Calculations on K$_3$TcO$_4$ in Pmn2$_1$ with r2SCAN yield an average Bader volume per K atom of 20.9 Å^3, an average Bader volume per Tc atom of 18.7 Å^3 and an average Bader volume per O atom of 18.2 Å^3.
Calculations on MnIr$_2$Te$_6$ in C2/m with r2SCAN yield an average Bader volume per Mn atom of 12.8 Å^3, an average Bader volume per Ir atom of 20.6 Å^3 and an average Bader volume per Te atom of 28.8 Å^3.